Crystal & Symmetry & Method & Result \\
\hline
LaPt$_2$GaAl & P4/nmm, No. 129 & r2SCAN & intraband plasma frequency 4.59 eV; rms band velocity at the Fermi level 5.01 ×10⁵ m/s; λ × ρ$_0$ 12.4 ×10⁻¹⁶ Ω m²; min. plasma freq. 2.44 eV; maximum plasma frequency 5.35 eV; resistivity–mean free path product along the best axis 9.16 ×10⁻¹⁶ Ω m² \\
RhPdB & C2/m & r2SCAN & intraband plasma frequency 5.02 eV; rms band velocity at the Fermi level 5.02 ×10⁵ m/s; λ × ρ$_0$ 10.3 ×10⁻¹⁶ Ω m²; min. plasma freq. 4.55 eV; maximum plasma frequency 5.43 eV; resistivity–mean free path product along the best axis 8.27 ×10⁻¹⁶ Ω m² \\
Ag$_2$CuO$_2$ & Immm, No. 71 & r2SCAN+U & intraband plasma frequency 1.32 eV; rms band velocity at the Fermi level 2.54 ×10⁵ m/s; λ × ρ$_0$ 90.7 ×10⁻¹⁶ Ω m²; min. plasma freq. 0.90 eV; maximum plasma frequency 1.80 eV; resistivity–mean free path product along the best axis 55.1 ×10⁻¹⁶ Ω m² \\
WCrMn$_2$Fe$_2$Al$_2$ & P$\bar{4}$m2, No. 115 & r2SCAN & intraband plasma frequency 2.64 eV; rms band velocity at the Fermi level 2.06 ×10⁵ m/s; λ × ρ$_0$ 15.9 ×10⁻¹⁶ Ω m²; min. plasma freq. 1.32 eV; maximum plasma frequency 3.10 eV; resistivity–mean free path product along the best axis 11.9 ×10⁻¹⁶ Ω m² \\
NbCoRh & Ima2 & r2SCAN & intraband plasma frequency 1.52 eV; rms band velocity at the Fermi level 1.53 ×10⁵ m/s; λ × ρ$_0$ 35.4 ×10⁻¹⁶ Ω m²; min. plasma freq. 1.39 eV; maximum plasma frequency 1.60 eV; resistivity–mean free path product along the best axis 31.9 ×10⁻¹⁶ Ω m² \\
HfZr2Ir2In3 & Amm2 & r2SCAN & intraband plasma frequency 3.36 eV; rms band velocity at the Fermi level 5.09 ×10⁵ m/s; λ × ρ$_0$ 23.8 ×10⁻¹⁶ Ω m²; min. plasma freq. 2.13 eV; maximum plasma frequency 4.94 eV; resistivity–mean free path product along the best axis 11.7 ×10⁻¹⁶ Ω m² \\
Y5ZnAl4 & P4/mmm & r2SCAN & intraband plasma frequency 3.21 eV; rms band velocity at the Fermi level 4.83 ×10⁵ m/s; λ × ρ$_0$ 25.1 ×10⁻¹⁶ Ω m²; min. plasma freq. 2.38 eV; maximum plasma frequency 3.55 eV; resistivity–mean free path product along the best axis 20.3 ×10⁻¹⁶ Ω m² \\
LaMgZnGa₂ & I4̄m2 & r2SCAN & intraband plasma frequency 4.06 eV; rms band velocity at the Fermi level 6.90 ×10⁵ m/s; λ × ρ$_0$ 21.9 ×10⁻¹⁶ Ω m²; min. plasma freq. 3.33 eV; maximum plasma frequency 4.38 eV; resistivity–mean free path product along the best axis 20.5 ×10⁻¹⁶ Ω m² \\
La$_2$Co$_2$Ge$_2$N & C2/m, No. 12 & r2SCAN & intraband plasma frequency 2.72 eV; rms band velocity at the Fermi level 3.58 ×10⁵ m/s; λ × ρ$_0$ 25.2 ×10⁻¹⁶ Ω m²; min. plasma freq. 1.76 eV; maximum plasma frequency 3.44 eV; resistivity–mean free path product along the best axis 15.5 ×10⁻¹⁶ Ω m² \\
MgHfNi$_2$ & Fm$\bar{3}$m, No. 225 & r2SCAN & intraband plasma frequency 5.86 eV; rms band velocity at the Fermi level 5.46 ×10⁵ m/s; λ × ρ$_0$ 8.05 ×10⁻¹⁶ Ω m² \\
La$_2$Ni$_3$RhSn$_4$ & P$\bar{4}$m2, No. 115 & r2SCAN & intraband plasma frequency 3.93 eV; rms band velocity at the Fermi level 4.71 ×10⁵ m/s; λ × ρ$_0$ 15.7 ×10⁻¹⁶ Ω m²; min. plasma freq. 3.22 eV; maximum plasma frequency 4.24 eV; resistivity–mean free path product along the best axis 13.4 ×10⁻¹⁶ Ω m² \\
WRh$_2$Pt & Ama2, No. 40 & r2SCAN & intraband plasma frequency 2.82 eV; rms band velocity at the Fermi level 2.59 ×10⁵ m/s; λ × ρ$_0$ 18.1 ×10⁻¹⁶ Ω m²; min. plasma freq. 2.09 eV; maximum plasma frequency 3.18 eV; resistivity–mean free path product along the best axis 15.0 ×10⁻¹⁶ Ω m² \\
Sc$_2$AgAl & P4/mmm, No. 123 & r2SCAN & intraband plasma frequency 3.87 eV; rms band velocity at the Fermi level 4.48 ×10⁵ m/s; λ × ρ$_0$ 15.4 ×10⁻¹⁶ Ω m²; min. plasma freq. 3.70 eV; maximum plasma frequency 4.20 eV; resistivity–mean free path product along the best axis 12.2 ×10⁻¹⁶ Ω m² \\
SrLa$_8$Ir$_5$ & C2/m, No. 12 & r2SCAN & intraband plasma frequency 1.98 eV; rms band velocity at the Fermi level 2.57 ×10⁵ m/s; λ × ρ$_0$ 34.5 ×10⁻¹⁶ Ω m²; min. plasma freq. 1.82 eV; maximum plasma frequency 2.15 eV; resistivity–mean free path product along the best axis 29.9 ×10⁻¹⁶ Ω m² \\
Y$_8$CO$_4$N$_3$ & R$\bar{3}$m, No. 166 & r2SCAN & intraband plasma frequency 5.29 eV; rms band velocity at the Fermi level 8.65 ×10⁵ m/s; λ × ρ$_0$ 15.3 ×10⁻¹⁶ Ω m²; min. plasma freq. 5.12 eV; maximum plasma frequency 5.37 eV; resistivity–mean free path product along the best axis 15.0 ×10⁻¹⁶ Ω m² \\
Y2FeRuSi2 & P-4m2 & r2SCAN & intraband plasma frequency 1.89 eV; rms band velocity at the Fermi level 2.35 ×10⁵ m/s; λ × ρ$_0$ 35.4 ×10⁻¹⁶ Ω m²; min. plasma freq. 1.83 eV; maximum plasma frequency 2.01 eV; resistivity–mean free path product along the best axis 35.2 ×10⁻¹⁶ Ω m² \\